First-principles data

- F₁₁Mo₂Y (Ibam, No. 72): r²SCAN+U mh* along b 4.0 m_0
- Bi4V2O11 (P1): r²SCAN+rVV10 hole mass mh at 3° off the b-axis 2.6 m_0, hole effective mass at 7 degrees from the direction perpendicular to the bc plane 5.8 m_0, mh* (5° from c*) 22 m_0